r2SCAN+rVV10 run on Cu3In3Ga2P2S6 [#8], (001) surface plane finished: surface energy = 0.72 J/m^2
r2SCAN run on CoB [R-3m], (10-14) surface, no spin finished: surface energy = 2.26 J/m^2
r2SCAN run on TiTaCo6 [#225], (110) surface plane finished: surface energy = 2.77 J/m^2
r2SCAN run on Ba2SrSeO6 [#225], (100) surface plane finished: surface energy = 0.88 J/m^2
r2SCAN run on TaNb4Fe4P4 [#87], (001) surface plane finished: surface energy = 2.42 J/m^2
r2SCAN run on MnGaPo2 [#164], (11-22) surface plane, without spin polarization (remark: perhaps lowered by a distortion) finished: surface energy = 0.54 J/m^2
r2SCAN+rVV10 run on As4Te4 [#14], (100) surface plane finished: surface energy = 0.25 J/m^2
r2SCAN run on Co5Ni [#189], (21-30) surface plane finished: surface energy = 2.54 J/m^2
r2SCAN run on HfTi5Cr6Ge6 [Amm2], (101) surface finished: surface energy = 1.81 J/m^2
r2SCAN run on Cu5AuSnGe [#25], (101) surface plane finished: surface energy = 1.06 J/m^2
r2SCAN run on Fe15Pd [#221], (211) surface plane finished: surface energy = 2.51 J/m^2
r2SCAN+rVV10 run on SiTeSe [#11], (201) surface plane finished: surface energy = 0.19 J/m^2